Computed values

In-Ga-Zn oxide (amorphous, 2:3:1 metal atomic ratio), O atom (bonded to 1 In and 3 Ga; 3.21 Å from the defect) at an O vacancy (charge 0; the missing O was bonded to 1 In, 2 Ga and 1 Zn; nearest metals In at 1.6 Å, Ga at 1.7 Å, Ga at 2.3 Å, Zn at 2.8 Å and Ga at 3.4 Å) | LAK on r2SCAN geometries (remark: such values missed their lab check; a learned potential made the glass) | ¹⁷O quadrupolar coupling constant C_Q: 2.38 MHz
amorphous In-Ga-Zn oxide (In:Ga:Zn = 1:3:6), O atom (bonded to 2 Ga and 1 Zn; 3.74 Å from the defect) at interstitial H (charge +1; as a hydroxyl; nearest metals Ga at 2.5 Å, Zn at 2.6 Å, In at 3.0 Å, Zn at 3.0 Å and Zn at 3.1 Å) | LAK on r2SCAN geometries (remark: such values missed their lab check; a learned potential made the glass) | ¹⁷O quadrupolar coupling constant C_Q: 4.91 MHz
In-Ga-Zn oxide (amorphous, 5:1:3 metal atomic ratio), O atom (bonded to 4 In; 3.68 Å from the defect) at interstitial H (charge +1; as a hydroxyl; nearest metals In at 2.5 Å, Ga at 2.5 Å, Zn at 2.9 Å, In at 2.9 Å and In at 3.1 Å) | r2SCAN meta-GGA (remark: such values missed their lab check; a learned potential made the glass; includes a lasting rearrangement of the glass) | ¹⁷O quadrupolar coupling constant C_Q: 3.52 MHz | EFG asymmetry parameter η: 0.39
amorphous In-Ga-Zn oxide (In:Ga:Zn = 3:1:1), O atom (bonded to 2 In and 1 Ga; 2.77 Å from the defect) at an O vacancy holding two H (charge 0; as two H on metals; the missing O was bonded to 2 In and 1 Ga; nearest metals In at 1.8 Å, Ga at 2.0 Å, In at 2.9 Å, Zn at 3.1 Å and In at 3.3 Å) | LAK on r2SCAN geometries (remark: such values missed their lab check; a learned potential made the glass; includes a lasting rearrangement of the glass) | ¹⁷O quadrupolar coupling constant C_Q: 5.70 MHz
In-Ga-Zn oxide (amorphous, 1:2:1 metal atomic ratio), O atom (bonded to 2 Ga and 1 Zn; 2.99 Å from the defect) at an O vacancy holding one H (charge +1; as H on metal; the missing O was bonded to 1 In and 2 Ga; nearest metals Ga at 1.8 Å, Ga at 2.2 Å, In at 3.3 Å, In at 3.4 Å and Ga at 3.5 Å) | r2SCAN meta-GGA (remark: such values missed their lab check; a learned potential made the glass) | ¹⁷O quadrupolar coupling constant C_Q: 3.97 MHz | EFG asymmetry parameter η: 0.46
amorphous In-Zn oxide (In:Zn = 1:1), O atom (neighbours Zn at 1.98 Å (which has 4 O), Zn at 1.98 Å (3 O), Zn at 2.08 Å (6 O), In at 2.23 Å (6 O); 2.5 Å from the defect) at an O vacancy holding one H (charge -1; as H on metal; the missing O was bonded to 1 In and 3 Zn; nearest metals Zn at 2.2 Å, Zn at 2.2 Å, Zn at 2.2 Å, In at 2.3 Å and Zn at 2.7 Å) | HSE06 on r2SCAN geometries (remark: such values missed their lab check; a learned potential made the glass; it may ionize in a larger cell; metals trap two of the electrons, and in HSE06 such forms are almost never as stable as charge +1) | ¹⁷O quadrupolar coupling constant C_Q: 2.94 MHz | EFG asymmetry parameter η: 0.80
amorphous In-Ga oxide (In:Ga = 2:1), O atom (bonded to 3 In and 1 Ga; 2.82 Å from the defect) at an O vacancy (charge +2; the missing O was bonded to 1 In and 2 Ga; nearest metals Ga at 2.6 Å, In at 2.7 Å, In at 2.9 Å, Ga at 2.9 Å and Ga at 3.5 Å) | LAK on r2SCAN geometries (remark: such values missed their lab check; a learned potential made the glass; includes a lasting rearrangement of the glass) | ¹⁷O quadrupolar coupling constant C_Q: 3.40 MHz
amorphous Ga-Zn mixed oxide with a molar Ga-to-Zn ratio of 1:2, O atom (bonded to 1 Ga and 3 Zn; 3.90 Å from the defect) at interstitial H (charge -1; as a hydroxyl; nearest metals Zn at 2.5 Å, Ga at 2.5 Å, Zn at 2.6 Å, Zn at 2.7 Å and Zn at 3.0 Å) | r2SCAN meta-GGA (remark: such values missed their lab check; a learned potential made the glass; metals trap two of the electrons, and in HSE06 such forms are almost never as stable as charge +1; includes a lasting rearrangement of the glass) | ¹⁷O quadrupolar coupling constant C_Q: 3.29 MHz | EFG asymmetry parameter η: 0.39
amorphous In-Ga mixed oxide with a molar In-to-Ga ratio of 1:2, O atom (bonded to 3 Ga at 1.81 to 1.91 Å), defect-free, quenched sample 7 | r2SCAN meta-GGA (remark: such values missed their lab check; a learned potential made the glass) | ¹⁷O quadrupolar coupling constant C_Q: 4.74 MHz | EFG asymmetry parameter η: 0.83
In-Ga-Zn oxide (amorphous, 5:1:6 metal atomic ratio), O atom (bonded to 1 In, 1 Ga and 2 Zn; to 1 In and 3 Zn without the defect; 2.80 Å from the defect) at interstitial H (charge -1; as a hydroxyl; nearest metals Zn at 2.4 Å, Zn at 2.4 Å, Zn at 2.4 Å, Ga at 2.6 Å and In at 2.7 Å) | LAK on r2SCAN geometries (remark: such values missed their lab check; a learned potential made the glass; it may ionize in a larger cell; metals trap two of the electrons, and in HSE06 such forms are almost never as stable as charge +1; includes a lasting rearrangement of the glass) | ¹⁷O quadrupolar coupling constant C_Q: 2.36 MHz
amorphous Ga-Zn mixed oxide with a molar Ga-to-Zn ratio of 2:1, O atom (bonded to 2 Ga and 1 Zn at 1.84 to 1.90 Å), defect-free, quenched sample 4 | HSE06 on r2SCAN geometries (remark: such values missed their lab check; a learned potential made the glass) | ¹⁷O quadrupolar coupling constant C_Q: 4.12 MHz
In-Ga-Zn oxide (amorphous, 1:4:1 metal atomic ratio), O atom (bonded to 4 Ga; 3.45 Å from the defect) at interstitial H (charge -1; as a hydroxyl; nearest metals Ga at 2.4 Å, Ga at 2.6 Å, Zn at 2.7 Å, Ga at 2.8 Å and In at 3.0 Å) | r2SCAN meta-GGA (remark: such values missed their lab check; a learned potential made the glass; it may ionize in a larger cell; metals trap two of the electrons, and in HSE06 such forms are almost never as stable as charge +1) | ¹⁷O quadrupolar coupling constant C_Q: 1.64 MHz | EFG asymmetry parameter η: 0.70
amorphous In-Zn mixed oxide with a molar In-to-Zn ratio of 1:2, O atom (bonded to 2 In and 2 Zn; 3.48 Å from the defect) at an O vacancy (charge +2; the missing O was bonded to 1 In and 3 Zn; nearest metals Zn at 2.5 Å, In at 2.8 Å, Zn at 2.9 Å, Zn at 3.0 Å and Zn at 3.1 Å) | HSE06 on r2SCAN geometries (remark: such values missed their lab check; a learned potential made the glass) | ¹⁷O quadrupolar coupling constant C_Q: -3.03 MHz
amorphous Ga-Zn oxide (Ga:Zn = 1:1), O atom (bonded to 1 Ga and 2 Zn; 3.40 Å from the defect) (the lower in coupling of 2 such) at an O vacancy holding one H (charge -1; as H on metal; the missing O was bonded to 1 Ga and 3 Zn; nearest metals Zn at 1.7 Å, Ga at 1.7 Å, Zn at 1.8 Å, Zn at 2.1 Å and Zn at 3.7 Å) | HSE06 on r2SCAN geometries (remark: such values missed their lab check; a learned potential made the glass; it may ionize in a larger cell; metals trap two of the electrons) | ¹⁷O quadrupolar coupling constant C_Q: 5.02 MHz
amorphous In-Zn oxide (In:Zn = 1:3), O atom (neighbours Zn at 1.95 Å (which has 5 O), Zn at 2.00 Å (4 O), In at 2.11 Å (5 O), In at 2.28 Å (5 O); 3.44 Å from the defect) at an O vacancy holding one H (charge -1; as H on metal; the missing O was bonded to 1 In and 3 Zn; nearest metals Zn at 1.9 Å, Zn at 2.0 Å, Zn at 2.1 Å, In at 2.2 Å and Zn at 3.1 Å) | LAK on r2SCAN geometries (remark: such values missed their lab check; a learned potential made the glass; it may ionize in a larger cell; metals trap two of the electrons, and in HSE06 such forms are almost never as stable as charge +1) | ¹⁷O quadrupolar coupling constant C_Q: 1.81 MHz | EFG asymmetry parameter η: 0.31
glassy Ga2O3, O atom (bonded to 3 Ga at 1.79 to 1.97 Å), defect-free, quenched sample 8 | HSE06 on r2SCAN geometries (remark: such values missed their lab check; a learned potential made the glass) | ¹⁷O quadrupolar coupling constant C_Q: 3.27 MHz
amorphous In-Ga-Zn oxide (In:Ga:Zn = 2:1:3), O atom (of a hydroxyl; neighbours In at 2.16 Å (which has 6 O), Zn at 2.21 Å (5 O), In at 2.27 Å (6 O); H at 0.993 Å; 0.99 Å from the defect) at interstitial H (charge -1; as a hydroxyl; nearest metals Zn at 2.4 Å, Ga at 2.4 Å, In at 2.6 Å, In at 2.8 Å and Zn at 3.0 Å) | LAK on r2SCAN geometries (remark: such values missed their lab check; a learned potential made the glass; metals trap two of the electrons, and in HSE06 such forms are almost never as stable as charge +1; the sign means little, as η is near 1) | ¹⁷O quadrupolar coupling constant C_Q: -4.89 MHz | EFG asymmetry parameter η: 0.74
In-Ga-Zn oxide (amorphous, 1:1:2 metal atomic ratio), O atom (bonded to 1 In, 1 Ga and 2 Zn at 1.87 to 2.17 Å), defect-free, quenched sample 8 | r2SCAN meta-GGA (remark: such values missed their lab check; a learned potential made the glass) | ¹⁷O quadrupolar coupling constant C_Q: 1.88 MHz | EFG asymmetry parameter η: 0.79
amorphous In-Zn mixed oxide with a molar In-to-Zn ratio of 1:5, O atom (bonded to 4 Zn; 3.47 Å from the defect) at interstitial H (charge -1; as H on metal; nearest metals Zn at 1.7 Å, Zn at 1.7 Å, Zn at 1.9 Å, Zn at 3.1 Å and Zn at 3.2 Å) | LAK on r2SCAN geometries (remark: such values missed their lab check; a learned potential made the glass; usually not the lowest form at this charge) | ¹⁷O quadrupolar coupling constant C_Q: 2.05 MHz
amorphous In-Zn mixed oxide with a molar In-to-Zn ratio of 5:1, O atom (bonded to 3 In and 1 Zn; 2.86 Å from the defect) at interstitial H (charge -1; as a hydroxyl; nearest metals Zn at 2.5 Å, In at 2.6 Å, In at 2.6 Å, In at 2.7 Å and In at 3.1 Å) | HSE06 on r2SCAN geometries (remark: such values missed their lab check; a learned potential made the glass; it may ionize in a larger cell; metals trap two of the electrons, and in HSE06 such forms are almost never as stable as charge +1; includes a lasting rearrangement of the glass) | ¹⁷O quadrupolar coupling constant C_Q: 3.47 MHz
amorphous In-Ga-Zn oxide (In:Ga:Zn = 4:1:1), O atom (bonded to 1 In, 2 Ga and 1 Zn at 1.86 to 2.15 Å), defect-free, quenched sample 6 | r2SCAN meta-GGA (remark: such values missed their lab check; a learned potential made the glass) | ¹⁷O quadrupolar coupling constant C_Q: -2.04 MHz | EFG asymmetry parameter η: 0.48
amorphous Ga-Zn mixed oxide with a molar Ga-to-Zn ratio of 1:5, O atom (bonded to 2 Ga and 1 Zn; 3.75 Å from the defect) at an O vacancy (charge +2; the missing O was bonded to 1 Ga and 3 Zn; nearest metals Ga at 2.0 Å, Zn at 2.1 Å, Zn at 2.6 Å, Zn at 2.7 Å and Ga at 3.2 Å) | HSE06 on r2SCAN geometries (remark: such values missed their lab check; a learned potential made the glass) | ¹⁷O quadrupolar coupling constant C_Q: 5.44 MHz
amorphous In-Ga-Zn oxide (In:Ga:Zn = 2:1:2), O atom (bonded to 3 In and 1 Zn; 2.87 Å from the defect) at interstitial H (charge -1; as a hydroxyl; nearest metals Zn at 2.5 Å, In at 2.8 Å, In at 3.0 Å, In at 3.1 Å and Zn at 3.2 Å) | HSE06 on r2SCAN geometries (remark: such values missed their lab check; a learned potential made the glass; metals trap two of the electrons, and in HSE06 such forms are almost never as stable as charge +1; the sign means little, as η is near 1) | ¹⁷O quadrupolar coupling constant C_Q: -2.99 MHz
In-Ga-Zn oxide (amorphous, 3:2:1 metal atomic ratio), O atom (bonded to 1 In and 2 Ga; 3.09 Å from the defect) at an O vacancy holding one H (charge -1; as H on metal; the missing O was bonded to 1 In, 1 Ga and 1 Zn; nearest metals In at 1.7 Å, Ga at 1.8 Å, Ga at 2.7 Å, Ga at 3.1 Å and In at 3.7 Å) | HSE06 on r2SCAN geometries (remark: such values missed their lab check; a learned potential made the glass; metals trap two of the electrons, and in HSE06 such forms are almost never as stable as charge +1; includes a lasting rearrangement of the glass) | ¹⁷O quadrupolar coupling constant C_Q: 5.40 MHz